Lu (P63/mmc): theory against experiment

C66. Calculations give 32.6 GPa with r²SCAN, 34.1 GPa with OFR2, 37.9 GPa with LDA, 34.6 GPa with PBE0, 30.9 GPa with BEEF-vdW, 31.4 GPa with PBE, 29.2 GPa with revPBE, 34.1 GPa with optB86b-vdW, 35 GPa with PBEsol, 34 GPa with vdW-DF3-opt2, 29.1 GPa with vdW-DF2, 29.1 GPa with BLYP, 35.1 GPa with revPBE+D3 and 32.7 GPa with HSE06. Measurements give 29.12 GPa (hcp, single crystal, 77.2 K).

Lattice constant a. Calculations give 3.491 Å with rVV10, 3.461 Å with optB86b-vdW, 3.527 Å with HSE06, 3.516 Å with BEEF-vdW, 3.507 Å with PBE, 3.541 Å with B3LYP, 3.539 Å with BLYP, 3.384 Å with LDA, 3.521 Å with PBE0, 3.457 Å with SCAN, 3.453 Å with r²SCAN+D3, 3.505 Å with r²SCAN, 3.446 Å with PBEsol and 3.459 Å with vdW-DF3-opt2. Measurements give 3.516 Å (hcp, 293 K) and 3.503 Å (α, hcp).

Young's modulus. Calculations give 68.44 GPa with PET-OMAD-S (machine-learned potential), 73.2 GPa with BLYP, 89 GPa with r²SCAN+rVV10, 52.06 GPa with PET-MAD-S 1.6 (machine-learned potential), 78.5 GPa with PBE, 88.2 GPa with r²SCAN+D4, 89.4 GPa with HSE06, 74.9 GPa with r²SCAN, 86.1 GPa with vdW-DF-cx, 100 GPa with r²SCAN0, 73.6 GPa with vdW-DF2, 95 GPa with PBE0, 92.5 GPa with LDA and 86.4 GPa with PBEsol. Measurements give 69 GPa, 68.4 GPa (hcp, 300 K), 68.6 GPa (hcp, 298 K) and 68 GPa (polycrystal, 298 K).